Computed values

When Ru4Rh2NiAl7 [C2/m] is calculated with DFT-r2SCAN, the d_min(Ru–first shell) is 2.530 Å and the distance from ruthenium to the furthest atom in its first coordination sphere is 2.992 Å.